Ge2Te3 (P-31m, no. 162); r2SCAN+rVV10; centroid of the Ge-projected phonon DOS 145 cm^-1; centroid of the Te-projected phonon DOS 93 cm^-1